First-principles data

- trigonal TaSn2S2Se4 [P3m1], neutral Se-on-S antisite (next to 3 Sn), 36-atom supercell: r2SCAN electronic DOS in a window of about ±0.4 eV centered on the Fermi energy 0.237 states/eV per atom
- In2Ga5P2As5 [Imm2], neutral P-on-In antisite (next to 4 As), 28-atom cell, from the pure elements: r2SCAN E_f 2.41 eV
- AsSeCl [P21/m], sheet, 2 layers: MS2 E_vac − E_CBM 4.83 eV
- tetragonal Ag4Cu(110) surface [P4/nmm], film thickness 8.1 Å: AM05 (remark: doubtful) electronic DOS in a window of about ±0.2 eV centered on the Fermi energy 0.230 states/eV per atom
- monoclinic Ge6TeSe5 [Cm]: PBEsol average volume per atom 22.5 Å^3/atom
- tetragonal TiRh4Al3 [P4/mmm], neutral Ti-on-Al antisite (site 2 of 3), 32-atom supercell: LDA electronic DOS in a window of about ±0.4 eV centered on the Fermi energy 0.654 states/eV per atom
- SnGeTe3 [P-31m]: HSE06 computed E_g 0.00 eV
- monoclinic In2AlPSb2 [Pm]: HSE06 computed E_g 0.46 eV
- orthorhombic GeSi6C [Amm2], P-for-Si substitution (next to 1 C), 1-in-24 replacement: PBEsol electronic DOS in a window of about ±0.4 eV centered on the Fermi energy 0.158 states/eV per atom
- SrCuO6I [P312], (11-20) surface, 5.1 Å film: HSE06 computed direct gap E_g,dir 2.245 eV, maximum atom-resolved spin moment 0.000 μ_B
- rhombohedral CdGa4Sb4S [R3m]: HSE06 a-axis length 4.313 angstrom, unit-cell parameter c 52.63 angstrom, density ρ 5.348 g/cm^3, mean distance to the closest neighbouring atom 2.579 angstrom, shortest interatomic contact 2.318 angstrom
- monoclinic LaRuPbSi [P2_1/m]: SG4 electronic DOS in a window of about ±0.4 eV centered on the Fermi energy 0.463 states/eV per atom
- monoclinic Hf3S2SeTe3 [Cm], ultrathin sheet, 2 ML: HSE06+D3(BJ) (remark: doubtful) E_vac − E_VBM 4.95 eV
- monoclinic CaMnCl6 [C2], neutral Cl-site vacancy (site 2 of 3), 32-atom supercell: rVV10 net μ_spin per cell 13 μ_B, maximum atom-resolved spin moment 3.481 μ_B
- Cd4HgS3Te2 [Cm], neutral Cd vacancy (next to 3 S and 1 Te), 30-atom cell: r2SCAN mean outward displacement of first-shell atoms from the defect site -0.062 angstrom, maximum atomic displacement in the host lattice 0.377 angstrom
- cubic MgTiFe4 [F-43m]: PBEsol+DMFT largest local d moment surviving at long times in the paramagnet 1.200 μ_B, maximum instantaneous local moment of a d shell 2.105 μ_B
- hexagonal RuRh3 [P6_3/mmc]: r2SCAN+SOC average volume per atom 13.7 Å^3/atom
- tetragonal La2Pd4InSi3 [P-4m2], Pt-for-Pd substitution (site 3 of 3), 1-in-16 replacement: OFR2 electronic DOS in a window of about ±0.4 eV centered on the Fermi energy 0.559 states/eV per atom
- Ir8Ni [Immm]: r2SCAN electronic DOS in a window of about ±0.4 eV centered on the Fermi energy 1.060 states/eV per atom
- hexagonal ordered In0.25Al0.75Te [P6_3mc]: rVV10 computed largest energy gap near the Fermi level 0.612 eV, computed HOMO-LUMO gap 0.612 eV
- monoclinic HfMnO4 [P2/c]: CHGNet 0.3.0 (machine-learned potential) (remark: not the ground state) Voigt–Reuss–Hill shear modulus 59.77 GPa, polycrystalline Young's modulus (Hill) 158.0 GPa, polycrystalline Poisson's ratio ν (Hill average) 0.322, polycrystalline P-wave velocity 5.500 km/s, polycrystalline transverse sound velocity 2.820 km/s, Debye temperature from elastic constants 423.4 K
- tetragonal UPTe [I4/mmm], neutral P-on-Te antisite, 30-atom supercell: r2SCAN electronic DOS in a window of about ±0.4 eV centered on the Fermi energy 0.847 states/eV per atom, spin polarization P close to the Fermi level 67.07 %, net μ_spin per cell 18.33 μ_B, maximum atom-resolved spin moment 1.951 μ_B
- orthorhombic ordered Ga0.5Al0.5Sb [C222], neutral Sb-site vacancy (site 1 of 2), 24-atom supercell: r2SCAN+D3(BJ) net μ_spin per cell 0.968 μ_B, maximum atom-resolved spin moment 0.122 μ_B
- Hf3Sn2S7Se3 [P3m1], Te substituting for Se (site 1 of 3), 1 in 9: LC-ωPBE computed largest energy gap near the Fermi level 5.200 eV, computed HOMO-LUMO gap 5.200 eV
- monoclinic Cs2Cd2SnTe4 [C2/m]: HSE06 shortest interatomic contact 2.768 angstrom
- monoclinic ordered Ga0.75Al0.25As [Cm], Se-for-As substitution (site 1 of 4), Se doping level: 12.5%: r2SCAN a-axis length 14.93 angstrom, b-axis length 4.025 angstrom, unit-cell parameter c 6.971 angstrom, mean dopant-site bond length (CN = 4) 2.557 angstrom, relative change in mean atomic volume 1.445 %
- RbGeF2Cl [P21/m], (010) surface, 15.0 Å film: HISS E_vac − E_CBM 1.84 eV
- Fr2Pd3Te4 [Fmmm]: r2SCAN average volume per atom 35.5 Å^3/atom
- PbCl2, (001)-cut slab, roughly 9 Å in thickness, outermost Cl sites occupied by Br: rev-vdW-DF2 E_vac − E_VBM 6.75 eV
- InGaO3 II, Pb-for-In substitution, Pb doping level: 16.7%: r2SCAN a-axis length 3.345 angstrom, unit-cell parameter c 12.12 angstrom, mean dopant-site bond length (CN = 6) 2.336 angstrom, relative change in mean atomic volume 2.098 %
- orthorhombic Ta3B4 [Immm], Pb-for-Ta substitution (7-fold site), 1-in-15 replacement: HSE06 (remark: doubtful: it includes the strain energy of another functional's geometry) substitution energy 7.60 eV
- monoclinic PdCu4(010) surface [C2/m], film thickness 5.5 Å: HSE06 computed E_g 0.00 eV